SnSi5CGe5 (P3m1, no. 156) by rSCAN -> near-Fermi-level density of states (DOS, window half-width ≈ 0.4 eV) 0.101 states/eV per atom
GaIn2Sb3 (C2/m, no. 12), Immm order by BEEF-vdW -> near-Fermi-level density of states (DOS, window half-width ≈ 0.4 eV) 0.590 states/eV per atom
Al4Cu2WNb (C2, no. 5) by SOGGA -> near-Fermi-level density of states (DOS, window half-width ≈ 0.4 eV) 0.590 states/eV per atom
IrCo3Ag4Te8 (R-3m, no. 166), -3% biaxial strain in the (0001) plane, other dimensions held by r2SCAN+SOC -> near-Fermi-level density of states (DOS, window half-width ≈ 0.4 eV) 0.356 states/eV per atom
WAsS5 (C2/c, no. 15), on the lattice of WPS5 by DFT-r2SCAN -> near-Fermi-level density of states (DOS, window half-width ≈ 0.4 eV) 0.377 states/eV per atom
PdScLiGe (P-43m, no. 215), -1% biaxial strain in the (111) plane by DFT-r2SCAN (remark: doubtful: the cells may differ in a second way, such as a distortion that only some of them made, so their differences needn't come from the stated change) -> near-Fermi-level density of states (DOS, window half-width ≈ 0.4 eV) 0.439 states/eV per atom
CuGaS2 (R3m) by DFT-r2SCAN -> near-Fermi-level density of states (DOS, window half-width ≈ 0.4 eV) 0.118 states/eV per atom, relative energy E_rel (reference: P-4m2 ordering) 85.93 meV atom⁻¹
Ga2Ni3Sc (P6_3/mmc, no. 194), -3% uniaxial strain along [0001] by BLYP -> near-Fermi-level density of states (DOS, window half-width ≈ 0.4 eV) 0.508 states/eV per atom
NbZr3O8 (Pmm2, no. 25) by DFT (LDA) -> near-Fermi-level density of states (DOS, window half-width ≈ 0.4 eV) 0.338 states/eV per atom
SnMo2ZrSe8 (P2/m, no. 10), at 1 GPa by GFN1-xTB (tight binding) (remark: doubtful: it relaxed to a cell whose proportions differ from the given one's by over 8%) -> near-Fermi-level density of states (DOS, window half-width ≈ 0.4 eV) 0.542 states/eV per atom
TaSTe (F-43m) by DFT-HSE06 -> near-Fermi-level density of states (DOS, window half-width ≈ 0.4 eV) 0.536 states/eV per atom
Sn3Mo2Se10 (C2/m, no. 12) by TM (remark: doubtful: the cells may differ in a second way, such as a distortion that only some of them made, so their differences needn't come from the stated change) -> near-Fermi-level density of states (DOS, window half-width ≈ 0.4 eV) 0.452 states/eV per atom
Al2GaCr (I4/mmm, no. 139) by DFT-PBEsol -> near-Fermi-level density of states (DOS, window half-width ≈ 0.4 eV) 0.363 states/eV per atom, largest on-site spin moment 1.631 μ_B
orthorhombic Re2U by HSEsol -> near-Fermi-level density of states (DOS, window half-width ≈ 0.4 eV) 0.961 states/eV per atom
Mn2LaSi2C (P4/mmm, no. 123), no spin by DFT-r2SCAN -> near-Fermi-level density of states (DOS, window half-width ≈ 0.4 eV) 0.678 states/eV per atom
Co4AsP3Se4 (Cm, no. 8) by DFT-PBEsol -> near-Fermi-level density of states (DOS, window half-width ≈ 0.4 eV) 0.184 states/eV per atom
Sn2CuNi8Bi (P3m1, no. 156) by DFT-HSE06 -> near-Fermi-level density of states (DOS, window half-width ≈ 0.4 eV) 0.431 states/eV per atom
NbMg2O3 (C2/m, no. 12) by TASK (remark: doubtful: a missing or small moment may come from starting with too little spin, or none) -> near-Fermi-level density of states (DOS, window half-width ≈ 0.4 eV) 0.309 states/eV per atom
Zn13Fe (C2/m, no. 12), +2.4% biaxial strain in the (001) plane by DFT-PBEsol -> near-Fermi-level density of states (DOS, window half-width ≈ 0.4 eV) 0.286 states/eV per atom, mean in-plane normal stress in the tension-positive convention 3.968 GPa
Ti3Zr2Si4 (P2_1/c, no. 14) by DFT-PBEsol -> near-Fermi-level density of states (DOS, window half-width ≈ 0.4 eV) 0.619 states/eV per atom
FeBi2 (I4/mcm), spins 90° spiral by DFT (LDA) -> near-Fermi-level density of states (DOS, window half-width ≈ 0.4 eV) 1.082 states/eV per atom, largest on-site spin moment 2.314 μ_B
Co3Mn2Si (P6_3/mmc, no. 194) by DFT-PBEsol -> near-Fermi-level density of states (DOS, window half-width ≈ 0.4 eV) 1.229 states/eV per atom, spin polarization near E_F -21.11 %, Voigt–Reuss–Hill shear modulus 74.86 GPa, E_Hill 196.3 GPa, C11 281.3 GPa, C12 140.5 GPa
GaAlIn2Pd12 (I4/mmm, no. 139), on the lattice of Ni12In2AlGa by DFT-r2SCAN -> near-Fermi-level density of states (DOS, window half-width ≈ 0.4 eV) 0.554 states/eV per atom
CoFe6Si7 (P4/mmm, no. 123) by DFT-r2SCAN -> near-Fermi-level density of states (DOS, window half-width ≈ 0.4 eV) 0.360 states/eV per atom, spin polarization near E_F 21.73 %, largest on-site spin moment 0.904 μ_B